Computed values

r²SCAN gives Li4(PO4)F (#2) a volume of 9.8 Å³ per atom. r2SCAN+U predicts that Na3Fe4O8 (#81) has a theoretical least direct gap of 1.02 eV. r2SCAN+rVV10 gives HgCdTe2 (#155) a density of 5.42 g/cm³, an energy above competing phases of 154 meV/atom and a cohesive energy of 1.95 eV/atom. GGA-PBE gives Li2Mo3S4 (#1) a net magnetic moment of 0.00 μB per atom.